formula  space group  case  functional  remark  result
amorphous InGaZnO4 with 6.9 OH per nm²  -  band of the O-H stretch of hydrogen-bonded OH bonded to Ga and In (the higher in wavenumber of 2 such; one mode per cell) at the reacting site before the step O-SiH2(NEt2)* + H2O → O-SiH2(OH)* + HNEt2 (earlier: SiH2(NEt2)2 binds at O-H and loses NEt2 as HNEt2), 1.2 nm² cell  r2SCAN+rVV10  one small patch, and a learned potential made the glass  mean length of the stretching bonds 0.981 Å; Cartesian force constant between the bond's two atoms (along the bond) 41.0 eV/Å²; hydrogen-bond length from H to O 1.84 Å
cubic SiC (silicon carbide)  F-43m, #216  boron replacing carbon at the silicon core of the Lomer edge dislocation, Burgers vector 1/2⟨110⟩, line along ⟨110⟩, glide plane (001), core structure: 5/7 ring, one defect per 12.3 Å of line  HSE06 on r2SCAN geometries  the same calculation in r2SCAN missed its lab check in Si; the crystal between the cell's cores is strongly sheared  binding energy to the dislocation (positive if they attract, Fermi level 0.34 eV above the valence band) 2.10 eV; binding energy to the dislocation (positive if they attract, Fermi level 2.18 eV above the valence band) 1.67 eV
monoclinic gallium oxide  -  Ti-Si pair (TiGa–SiGa), charge +1, spin 1/2, on the Ga site with 4 O at a mean 1.84 Å and the Ga site with 6 O at a mean 2.00 Å, about Cs symmetry, nucleus: Si with 4 O at 1.64 to 1.65 Å, part of the defect, 3.31 Å from the atom with the most spin  DD-PBE0 on HSE06 geometries  -  net spin on the atom (in its Voronoi cell) 0.000 electrons
WO3  P21/c  Pd on W's site, with the pure elements as reservoirs  r2SCAN with HSE06 band edges  not checked against measurements  formation energy with Fermi level in mid gap 10.45 eV; most stable charge with Fermi level in mid gap -2 e
pyridine adsorbed on bare amorphous HfO2  -  coverage 0.84 per nm², intact  ωB97M-V//r2SCAN+rVV10  not checked against measurements; one small patch, and a learned potential made the glass  adsorption energy (negative if bound) -1.96 eV
MgO (magnesium oxide)  -  Sc substituting for Mg (ScMg), charge 0, spin 1/2, about D4h symmetry, nucleus: Sc with 6 O at 2.14 to 2.21 Å, part of the defect and with the most spin  DD-PBE0 on HSE06 geometries  transition-metal guests' couplings missed their lab check; the orbital term is left out, and may be large  isotropic ⁴⁵Sc hyperfine coupling a -140 MHz; axial ⁴⁵Sc hyperfine coupling b (A∥ = a + 2b) -42.0 MHz
hexagonal Os (osmium)  P63/mmc, #194  K at a substitutional site (KOs)  DFT (r2SCAN)  not checked against measurements  solution energy (against bulk K) 8.00 eV
Ga-Zn-O in the amorphous phase (Ga:Zn at. ratio 1:2)  -  O atom (bonded to 1 Ga and 3 Zn; 3.75 Å from the defect) at interstitial H (charge -1; as a hydroxyl; nearest metals Zn at 2.4 Å, Zn at 2.4 Å, Zn at 2.7 Å, Zn at 2.9 Å and Ga at 3.3 Å)  DFT (r2SCAN)  not checked against measurements; a learned potential made the glass; metals trap two of the electrons, and in HSE06 such forms are almost never as stable as charge +1; includes a lasting rearrangement of the glass; without the cell's charged background, about 0.2 eV higher per unit of positive charge; with the core hole its sign may differ  initial-state O 1s binding-energy shift (relative to its element's mean in the defect-free film) 0.09 eV; initial-state O 1s binding-energy shift (relative to the same atom without the defect) -0.50 eV
amorphous Ga-Zn oxide (Ga:Zn = 2:1)  -  Ga atom (bonded to 4 O; 2.51 Å from the defect) at an O vacancy holding two H (charge +2; as one H on metal and a hydroxyl; the missing O was bonded to 2 Ga and 1 Zn; nearest metals Ga at 1.7 Å, Zn at 2.0 Å, Ga at 2.5 Å, Zn at 2.9 Å and Ga at 3.1 Å)  DFT (r2SCAN)  such values missed their lab check; a learned potential made the glass; includes a lasting rearrangement of the glass  quadrupole coupling C_Q of ⁷¹Ga 24.0 MHz; field-gradient asymmetry η 0.74
zincblende Ge0.5Si0.5  -  W substituting for Si (WSi), ordered cell, 1 × 10²⁰ defects per cm³, each with charge -1 and 1 unpaired spin, no phonon scattering by free carriers  HSE06 (partly with r2SCAN force constants) + T-matrix and Boltzmann transport  the same calculation in r2SCAN missed its lab check on dopants that give free carriers; leaves out scattering by the defect's spin or reorientation; from a small supercell, whose images affect the defect strongly; the real, disordered material conducts heat much less well; the force constants are rough  reduction of the lattice thermal conductivity at 300 K 74 %; added thermal resistivity at 300 K 21 m K/kW
wurtzite GaN  P63mc  Mg on Ga's site next to Mn on Ga's site, charge -1, spin 2, about Cs symmetry, nucleus: Ga with 4 N at 1.92 to 1.96 Å, 3.21 Å from the atom with the most spin, mean of 2 alike  r2SCAN on HSE06 geometries  the isotropic part lacks core polarization; in a test radical the isotropic part was over 25% off the all-electron value  isotropic ⁶⁹Ga hyperfine coupling a 12.9 MHz; axial ⁶⁹Ga hyperfine coupling b (A∥ = a + 2b) 0.72 MHz
amorphous In-Ga-Zn-O (In:Ga:Zn = 3:1:2)  -  In atom (neighbours O at 2.12, 2.12, 2.15 and 2.29 Å; H at 2.05 Å; nearest metal Zn at 3.21 Å; 2.05 Å from the defect) at an O vacancy with one H 2.2 Å away (charge 0; as H on metal; the missing O was bonded to 2 In and 1 Ga; the metals nearest to the vacant site are Ga at 1.7 Å, In at 2.0 Å, In at 2.4 Å, Ga at 3.4 Å and Zn at 3.5 Å)  HSE06 on r2SCAN geometries  a learned potential made the glass; this form is never the stable one in HSE06  net s spin on the atom (in its PAW sphere) 0.010 electrons; net p spin on the atom (in its PAW sphere) 0.015 electrons; net d spin on the atom (in its PAW sphere) 0.007 electrons
sapphire (alumina)  -  vacancy-N pair (VAl–NO), charge -3, C1 symmetry, local vibrational mode: the only one  PBEsol at r2SCAN's lattice  its lab check passed, but had no case like this; may lie within the host's longitudinal optical band  harmonic wavenumber 915 cm-1
α-quartz SiO2  P3221  C on Si's site next to interstitial K, charge 0, spin 1/2, about C1 symmetry, nucleus: O with 1 C at 1.37 Å, 1 Si at 1.64 Å and 1 K at 2.48 Å, 1.37 Å from the atom with the most spin  hybrid DFT (HSE06)  -  principal ¹⁷O hyperfine value (smallest in size) 3.49 MHz; principal ¹⁷O hyperfine value (middle in size) 4.01 MHz; principal ¹⁷O hyperfine value (largest in size) -45.1 MHz; core-polarization part of the isotropic ¹⁷O hyperfine coupling 11.8 MHz
Rh  Fm-3m  solute Co on the (111) surface, unreconstructed, with the B step (close-packed, with a triangular microfacet), on the vicinal (332) surface with terraces 12.3 Å wide, one Co per 8.0 Å of step, with Co in place of a top-layer Rh atom in the terrace's middle  DFT (PBEsol)  converged only to about 0.04 eV  change in the work function from the clean surface's 0.08 eV
insertion GaF3(g) + SiHCl(g) → Ga(SiHClF)F2(g)  -  -  r2SCAN-D4//ωB97X-D3(BJ)  -  reaction enthalpy at 298 K -294.5 kJ/mol
aqueous-phase Si–O bond scission by H3PO4 + H3O⁺ in the SiO2 model cluster Si(OH)2F-OSiH3  -  associative reaction path, 1 M etchant as a preformed complex, 3 added explicit waters  LC-ωPBE-D3(BJ)/SMD//B3LYP-D4  this method missed its lab check; in ωB97M-V/SMD it lies below a neighboring minimum, so is no barrier from that side  Gibbs energy of the second transition state relative to the separated reactants (2 H transfers, 25 °C) 60.3 kJ/mol; Gibbs energy of the third transition state relative to the separated reactants (Si-O breaks, 25 °C) 68.6 kJ/mol
bare Ge(100), with buckled dimers (p(2×2))  -  N atom (in C2H6N; bonded to 2 C, and to Ge of the surface) of the adsorbed product of the step Ti(NMe2)4 → Ti(NMe2)3* + NMe2*, coverage 0.78 per nm²  PBEsol ΔSCF on r2SCAN+rVV10 geometries  its lab check passed, but had no case like this; the product may have lower forms  core-level N 1s binding energy (from the vacuum level of the adsorbate-free surface, calibrated to one measured line) 402.69 eV
C2H6 on the rutile SnO2 (110) surface, bare  -  not dissociated, surface concentration 0.78E14 cm-2  r2SCAN+rVV10  depends on the slab's thickness  adsorption energy (negative if bound) -0.57 eV
gas-phase formation of Ru(HCOO)F4 and HF from RuF5 and HCOOH by protonolysis  -  -  PBE0-D3(BJ)//ωB97X-D3(BJ)  the same calculation in ωB97M-V missed its lab check on transition metals' reaction enthalpies  reaction enthalpy at 298 K -84.5 kJ/mol
In-Zn-O in the amorphous phase (In:Zn at. ratio 2:1)  -  Zn atom (bonded to 5 O; 3.06 Å from the defect) at interstitial H (charge -1; as a hydroxyl; nearest metals Zn at 2.5 Å, In at 2.5 Å, Zn at 2.5 Å, In at 2.9 Å and Zn at 3.1 Å)  LAK on r2SCAN geometries  such values missed their lab check; a learned potential made the glass; it may ionize in a larger cell; metals trap two of the electrons, and in HSE06 such forms are almost never as stable as charge +1  quadrupole coupling C_Q of ⁶⁷Zn -17.3 MHz
diamond cubic Si  Fd-3m  C on Si's site next to Sb on Si's site, net spin 1 μB at charge 0 and 0 μB at charge -1  hybrid DFT (HSE06)  such energies were too low in their lab check  vertical photoionization energy (electron release from charge -1) 0.23 eV; vertical emission energy if radiative (hole capture at charge -1) 0.91 eV
Mg substituting for Cu at the Σ5 (310)[001] symmetric tilt grain boundary in θ-CuAl2  -  1.1 solute atoms per nm²  DFT (r2SCAN)  may include another fault beside the boundary  shortest Mg-Cu distance 2.42 Å; shortest Mg-Al distance 2.72 Å; Bader charge of the Mg solute 1.53 e; expansion normal to the boundary, relative to the clean one 0.08 Å
reaction Ti(CH3CH(CH3)O)4* → Ti(CH3CH(CH3)O)3* + CH3CH(CH3)O* on Si-terminated C54-TiSi2(111) precovered with 3.3 N(CH3)2 per nm²  -  periodic surface cell of 1.82 square nanometres  r2SCAN+rVV10//rev-vdW-DF2  the same calculation in rev-vdW-DF2 missed its lab check on clean surfaces' barriers; only an estimate, as no saddle converged; it binds differently on the clean surface  energy of the transition state less that on the clean surface, both relative to the gas 1.70 eV